* CsCuAlF$_6$ (space group C2), on the lattice of CsAgAlF6: r2SCAN (remark: doubtful: two programs disagree under PBEsol) mean bond length between the Cu site and its 4 nearest neighbours 1.970 angstrom
* Mg$_3$Cu$_2$ZnO$_6$ (space group Pm): rVV10 mean bond length between the Cu site and its 4 nearest neighbours 1.998 angstrom
* Cu$_2$Sn$_2$As$_3$Sb (space group C2): PBEsol mean bond length between the Cu site and its 4 nearest neighbours 2.381 angstrom